formula & symmetry & case & theory & remark & result \\
\hline
Ti3N & R-3c & - & PBEsol+U & - & DOS within ~0.2 eV of E_F 0.691 states/eV per atom \\
anti-NiAs-type niobium(III) nitride & - & at 5 GPa & DFT (LDA) & - & DOS within ~0.2 eV of E_F 0.197 states/eV per atom; average Fermi velocity 4.968 10⁵ m/s \\
Ti2Cu2InGa & P-6m2 & on the lattice of Ti2Pd2InGa & rVV10 & - & DOS within ~0.2 eV of E_F 0.889 states/eV per atom \\
Ga3PAs2 & I4/mmm & - & TM & - & DOS within ~0.2 eV of E_F 0.498 states/eV per atom \\
Ta5W & C2/m & - & DFT-r2SCAN & - & DOS within ~0.2 eV of E_F 1.063 states/eV per atom \\
YAgZnAl2 & I4mm & - & DFT-HSE06 & - & DOS within ~0.2 eV of E_F 0.348 states/eV per atom; G_VRH 37.38 GPa; aggregate Young's modulus Y (VRH) 97.81 GPa; elastic stiffness c11 123.7 GPa; elastic stiffness c12 53.33 GPa; elastic stiffness c13 74.96 GPa \\
Ca2PdCuN2 & Pmmm & - & DFT-PBEsol & doubtful: it relaxed to a cell whose proportions differ from the given one's by over 8% & DOS within ~0.2 eV of E_F 0.388 states/eV per atom; G_VRH 50.94 GPa; aggregate Young's modulus Y (VRH) 131.4 GPa; direction-averaged Drude plasma frequency 3.351 eV; bulk resistivity × MFP, directional mean 21.60 10⁻¹⁶ Ω m²; ν_H 0.290 \\
LaTi2Ga2 & I4/mmm & on the lattice of LaSc2Ga2 & DFT-r2SCAN & - & DOS within ~0.2 eV of E_F 0.898 states/eV per atom; electron spin polarization in an energy window around E_F 11.16 %; maximum spin magnetic moment on a single atom 1.024 μB \\
GeSb2Se2Te2 & R-3m & +1% biaxial strain in the (10-10) plane & DFT (LDA) & - & DOS within ~0.2 eV of E_F 0.128 states/eV per atom; strain energy per atom 1.629 meV/atom; mean in-plane stress (negative in compression) 0.955 GPa \\
TiNiIrAl & F-43m & at 8 GPa & SCAN & - & DOS within ~0.2 eV of E_F 0.612 states/eV per atom; average Fermi velocity 3.956 10⁵ m/s \\
Ti2AlCu & P4/mmm & - & DFT-r2SCAN & doubtful: a missing or small moment may come from starting with too little spin, or none & DOS within ~0.2 eV of E_F 1.148 states/eV per atom; average Fermi velocity 3.003 10⁵ m/s \\
Nb2HfC3 & Immm & - & DFT-r2SCAN & - & DOS within ~0.2 eV of E_F 0.292 states/eV per atom; direction-averaged Drude plasma frequency 6.108 eV; bulk resistivity × MFP, directional mean 10.32 10⁻¹⁶ Ω m² \\
RuPt & Pm-3m & on the lattice of RuAl & r²SCAN+SOC & - & DOS within ~0.2 eV of E_F 1.242 states/eV per atom; average Fermi velocity 4.166 10⁵ m/s \\
RuCuAl & Fmmm & - & DFT-r2SCAN & - & DOS within ~0.2 eV of E_F 0.494 states/eV per atom; direction-averaged Drude plasma frequency 3.388 eV; bulk resistivity × MFP, directional mean 16.76 10⁻¹⁶ Ω m² \\
YbPdAg4 & F-43m & - & DFT-HSE06 & doubtful & DOS within ~0.2 eV of E_F 0.222 states/eV per atom \\
dimolybdenum nitride (Mo2N) & P63/mmc & - & HSEsol & - & DOS within ~0.2 eV of E_F 0.509 states/eV per atom \\
Ba2Fe2OSe2F2 & I4/mmm & - & DFT (LDA) & - & DOS within ~0.2 eV of E_F 0.528 states/eV per atom; electron spin polarization in an energy window around E_F -51.76 %; maximum spin magnetic moment on a single atom 3.313 μB \\
WV2N & C2/m & - & WC & - & DOS within ~0.2 eV of E_F 0.736 states/eV per atom; average Fermi velocity 3.614 10⁵ m/s \\
TiNbWCu & Pmmm & - & TM & - & DOS within ~0.2 eV of E_F 0.865 states/eV per atom; average Fermi velocity 3.631 10⁵ m/s \\
Mg3CuNi2In3 & P-62m & - & DFT-r2SCAN & - & DOS within ~0.2 eV of E_F 0.311 states/eV per atom \\
trinickel silicide (Ni3Si) & Fm-3m & - & DFT-r2SCAN & - & DOS within ~0.2 eV of E_F 0.644 states/eV per atom; average Fermi velocity 4.695 10⁵ m/s \\
In3AlAsSb3 & P3m1 & on the lattice of Ga3AlAsSb3 & DFT-PBEsol & - & DOS within ~0.2 eV of E_F 0.030 states/eV per atom \\
hcp Ag & P63/mmc & +2.25% shear strain between [11-20] and [0001] & PBEsol+D3(BJ) & - & DOS within ~0.2 eV of E_F 0.275 states/eV per atom; average Fermi velocity 13.27 10⁵ m/s; strain energy per atom 0.459 meV/atom; shear stress 0.669 GPa \\
GaAl5 & P-6m2 & - & BLYP & - & DOS within ~0.2 eV of E_F 0.369 states/eV per atom \\
ScHfZr3 & Cm & +2.4% biaxial strain in the (001) plane, other dimensions held & vdW-DF2 & - & DOS within ~0.2 eV of E_F 1.702 states/eV per atom; strain energy per atom 15.05 meV/atom; mean in-plane stress (negative in compression) 4.052 GPa \\
MgRhZn & Amm2 & +3% biaxial strain in the (100) plane, other dimensions held & rev-vdW-DF2 & - & DOS within ~0.2 eV of E_F 0.270 states/eV per atom \\
TaNbGe2Si2 & Amm2 & - & DFT-r2SCAN & - & DOS within ~0.2 eV of E_F 0.280 states/eV per atom; direction-averaged Drude plasma frequency 5.596 eV; bulk resistivity × MFP, directional mean 13.43 10⁻¹⁶ Ω m² \\
FeRh4Ge3 & P4/mmm & - & PBEsol+SOC & - & DOS within ~0.2 eV of E_F 0.901 states/eV per atom; maximum spin magnetic moment on a single atom 2.986 μB; maximum absolute local orbital moment 0.063 μB \\
BaLaSn2O6 & Fm-3m & on the lattice of BaLaAl2O6 & DFT-PBEsol & doubtful: the average over energy may be far from the value at the Fermi level itself, and can even change the other way & DOS within ~0.2 eV of E_F 0.602 states/eV per atom \\
La2GaSi2Ge & P-6m2 & - & MS1 & - & DOS within ~0.2 eV of E_F 0.570 states/eV per atom \\
AgSnF6 & P-1 & - & DFT (LDA) & doubtful & DOS within ~0.2 eV of E_F 1.146 states/eV per atom \\
D022 TaNi3 & - & - & LDA (VWN) & - & DOS within ~0.2 eV of E_F 0.372 states/eV per atom; average Fermi velocity 4.415 10⁵ m/s \\